According to r2SCAN+rVV10, Be3Ni2Y in P6/mmm has a cell volume per atom of 12.1 Å³ per atom.
According to anisotropic Eliashberg theory in r2SCAN, NbGa2Al in I4/mmm has a superconducting transition temperature from anisotropic Eliashberg theory with the r2SCAN functional of 0.0 K.